SrSc2HfO6 [R3] | PBEsol | lowest Γ-point phonon frequency excluding acoustic modes (imaginary reported as negative): 113.7 cm^-1 | mean high-frequency relative permittivity: 4.499 | static refractive index n(0) averaged over directions: 2.121 | n_e − n_o: -0.067
AlNb4 [I4/m], on the lattice of AlW4 | r²SCAN | lowest Γ-point phonon frequency excluding acoustic modes (imaginary reported as negative): 138.8 cm^-1
CaRh2AlSi [I4mm], at 5 GPa | PET-MAD-S 1.6 (machine-learned potential) | lowest Γ-point phonon frequency excluding acoustic modes (imaginary reported as negative): 172.5 cm^-1
BaAu2P4 [Fddd] | PBEsol | lowest Γ-point phonon frequency excluding acoustic modes (imaginary reported as negative): 16.83 cm^-1
Sr2SnI6 [C2/m] | rVV10 | lowest Γ-point phonon frequency excluding acoustic modes (imaginary reported as negative): 18.31 cm^-1
MgCdZn3S5 [R3m] | PBEsol | lowest Γ-point phonon frequency excluding acoustic modes (imaginary reported as negative): 33.34 cm^-1 | mean high-frequency relative permittivity: 5.709 | static refractive index n(0) averaged over directions: 2.389
PdPt3Zn4 [P4/mmm], lattice fixed to that of PdAu3Zn4 | PET-OMAD-S (machine-learned potential) | lowest Γ-point phonon frequency excluding acoustic modes (imaginary reported as negative): 49.80 cm^-1
Ge5C [P2_1], uniaxially strained by +4.5% along [010], zero transverse strain | r²SCAN | lowest Γ-point phonon frequency excluding acoustic modes (imaginary reported as negative): 58.14 cm^-1